{"formula": "3rd TS for Sc-O cleavage with HF₂⁻(aq) as the etching species and the ScCl₂(H₂O)-OSc(OH)₂(H₂O) cluster standing in for Sc₂O₃", "case": "3 further explicit waters, etchant at 1 mol/L, a path on which the metal first binds the new group; at this point: 2 H transfers", "xc": "ωB97M-V/SMD//B3LYP-D4", "Wiberg bond index (WBI) for the Sc-O bond to the departing group": 0.28, "IAO-derived charge of the scandium center [e]": 1.21, "IAO atomic charge on the departing O atom [e]": -0.79}
{"formula": "fourth transition state in the aqueous cleavage of the Sc-O bond of Sc(OH)2(H2O)-OSi(OH)3 (a cluster model of a silicate of Sc) by HF2⁻", "case": "3 further explicit waters, etchant at 1 mol/L, a path on which the metal first binds the new group; at this point: Sc-O breaks", "xc": "ωB97M-V/SMD//B3LYP-D4", "Wiberg bond index (WBI) for the Sc-O bond to the departing group": 0.10, "IAO-derived charge of the scandium center [e]": 1.42, "IAO atomic charge on the departing O atom [e]": -0.93}